Computed values

molybdenum [Im-3m, #229], brittle cleavage along a (100) sheet of Si solutes occupying Mo lattice sites, Si coverage 2.52 atoms nm⁻² or 1 per 4 primitive 1×1 cells, no net cell charge, cleavage through a 1.58 Å interlayer gap by r²SCAN+rVV10 on r²SCAN geometries (remark: the same calculation in r2SCAN missed its lab check; r2SCAN probably overstates the clean faces' magnetism) -> change in the relaxed work of separation per Si atom (its segregation energy from the crystal to the new surface, negative if it embrittles) -1.38 eV, relative change in the relaxed work of separation (from the pure crystal's) -7.4 %